According to HISS, O_i defect in amorphous In-Ga oxide, cation ratio In:Ga = 1:5 (site that at defect charge 0 hosts a peroxo group, with two O–Ga bonds of 1.93 and 2.01 Å from one O and two of 1.94 and 2.18 Å from the other) (remark: a learned potential made the glass; not checked against measurements, and a related check on crystals missed; a single hole may be bound too weakly; one site in one model) has an effective U parameter (correlation energy) of -0.94 eV.
According to DD-PBE0, F-doped amorphous In-Ga-O (one F_O, In:Ga = 3:1) (O site whose first shell was In at 2.13, 2.21, 2.31 and 2.64 Å, electron chemical potential at the CBM, atomic chemical potentials set by ½F₂ and ½O₂) (remark: a learned potential made the glass; not checked against measurements; one site in one model) has a formation energy in charge state +1 of -1.57 eV.